compound & system & functional & remark & a$_{iso}$(¹¹⁹Sn) [MHz] & anisotropic part (A∥ − a)/2 of the ¹¹⁹Sn hyperfine interaction [MHz] \\
\hline
rutile tin dioxide & antimony–aluminum defect pair ($\mathrm{Sb_{Sn}}$–$\mathrm{Al_{Sn}}$), charge +1, spin 1/2, about C1 symmetry, nucleus: Sn with 6 O at 2.06 to 2.09 Å, 3.67 Å from the atom with the most spin & HSE & the isotropic part lacks core polarization & 21.4 & -0.43 \\